Within DFT (PBEsol), Tb$_2$Ir$_2$Hg (010) in C2/c is found to have a surface energy per unit area of 1.32 J/m^2. Within DFT (LDA), ZrTi$_2$ (20$\bar{2}$1) in P6/mmm is found to have a surface energy per unit area of 2.10 J/m^2. Within DFT (r2SCAN), the (221) surface of CrIr3 in Pm-3m is found to have a surface energy per unit area of 2.93 J/m^2. Within DFT (r2SCAN), the (20-23) surface of PrAgGe in P63mc is found to have a surface energy per unit area of 1.15 J/m^2. ZrVGe (001) in I4/mmm was studied in DFT (PBEsol), where its surface energy per unit area equals 1.92 J/m^2. The (001) surface of Nb2WSe2S4 in Cm was studied in r²SCAN+D4, where its surface energy per unit area equals 0.17 J/m^2. Y$_4$TlS$_2$ (012) in Cmcm was studied in r²SCAN+rVV10, where its surface energy per unit area equals 1.20 J/m^2. Gd$_2$ZrO$_5$ (010) in Pnma was studied in DFT (r2SCAN), where its surface energy per unit area equals 1.11 J/m^2. Within DFT (r2SCAN), the (11$\bar{2}$0) facet of aurihydrargyrumite (Au$_6$Hg$_5$) is found to have a surface energy per unit area of 0.62 J/m^2. Within DFT (r2SCAN), monoclinic wolframite scandium orthoniobate (010) is found to have a surface energy per unit area of 0.96 J/m^2. Al$_5$O$_3$N$_3$ (132) in Pmm2 was studied in DFT (r2SCAN), where its surface energy per unit area equals 2.24 J/m^2. Ti$_2$Ga$_2$Al (310) in P4/m was studied in DFT (r2SCAN), where its surface energy per unit area equals 1.68 J/m^2. Within DFT (r2SCAN), C14 FeBe$_2$ (10$\bar{1}$0) is found to have a surface energy per unit area of 3.05 J/m^2. The (101) surface of Hf2N in P42/mnm was studied in DFT (r2SCAN), where its surface energy per unit area equals 2.56 J/m^2. Within DFT (r2SCAN), Hf$_2$ZnAl$_3$ (11$\bar{2}$0) in P6$_3$/mmc is found to have a surface energy per unit area of 1.76 J/m^2. The (10-11) surface of Ba2CuO2Cl in R-3m was studied in DFT (r2SCAN), where its surface energy per unit area equals 0.59 J/m^2. Within DFT (r2SCAN), the (20-21) surface of Y8Sc18SnN27 in P-3m1 is found to have a surface energy per unit area of 1.53 J/m^2. LaNiRhGa$_2$ (113) in P4/nmm (nonmagnetic calculation) was studied in DFT (r2SCAN), where its surface energy per unit area equals 1.37 J/m^2. Pd$_7$Ag$_2$ (0001) in P$\bar{3}$1m was studied in RPBE, where its surface energy per unit area equals 0.95 J/m^2. Within DFT (r2SCAN), Hf$_4$CuGe$_4$ (20$\bar{1}$) in C2/m is found to have a surface energy per unit area of 1.44 J/m^2. Zr$_3$Fe$_4$Si$_4$ (001) in Immm was studied in r²SCAN+rVV10, where its surface energy per unit area equals 2.33 J/m^2. eta-MgZn$_2$ (11$\bar{2}$3) was studied in DFT (r2SCAN), where its surface energy per unit area equals 1.03 J/m^2. Within DFT (r2SCAN), CaCu$_2$S$_2$ (10$\bar{1}$2) in P$\bar{3}$m1 is found to have a surface energy per unit area of 0.48 J/m^2. Within DFT (r2SCAN), SrLaAl$_3$O$_7$ (010) in Cmm2 is found to have a surface energy per unit area of 1.63 J/m^2. Within DFT (r2SCAN), lithium calcium hexafluoroaluminate (2$\bar{1}$$\bar{1}$4) in P$\bar{3}$1c is found to have a surface energy per unit area of 0.71 J/m^2. Within r²SCAN+rVV10, HgSbAs (0001) in R3m is found to have a surface energy per unit area of 0.22 J/m^2. Within DFT (r2SCAN), δ-tungsten mononitride (10$\bar{1}$0) is found to have a surface energy per unit area of 1.54 J/m^2. Ta$_4$Ir (210) in I4/m was studied in DFT (r2SCAN), where its surface energy per unit area equals 2.76 J/m^2. Within DFT (r2SCAN), the (121) surface of Sr3Au4Al4 in Immm is found to have a surface energy per unit area of 0.77 J/m^2. Na$_4$(O$_2$)$_3$ (12$\bar{3}$2) in Cc was studied in DFT (r2SCAN), where its surface energy per unit area equals 0.37 J/m^2. Within DFT (PBEsol), Ti$_2$HgN (10$\bar{1}$1) in P6$_3$/mmc is found to have a surface energy per unit area of 1.90 J/m^2. Within r²SCAN+rVV10, the (100) surface of Na3HfNbSi3O12 in Cc is found to have a surface energy per unit area of 1.16 J/m^2.